Crystal & Symmetry & Theory & Result \\
\hline
Ag3Al5Se9 & P21/c & r²SCAN+rVV10 & shear elastic modulus 18 GPa; modulus of elasticity 47 GPa \\
Fe3Ni2 & I4/mmm & r²SCAN & formation energy from the elements -0.1 eV atom⁻¹ \\